DFT results

crystal  symmetry  system  functional  result
Al$_2$BaSiTe$_6$  P1  -  r2SCAN  E$_f$ -0.75 eV atom⁻¹
CrRu3Si3Te  R3  no spin  r2SCAN  calculated band gap E$_g$ 0.00 eV
WZnLuLiO$_6$  R3  -  HSE06  calculated band gap including spin-orbit coupling 4.62 eV; signed distance to the hull of all other phases (positive above) 72 meV per atom
dysprosium scandium sulfide Dy$_3$ScS$_6$  R$\bar{3}$  -  r2SCAN  cell volume per atom 25.0 Å3/atom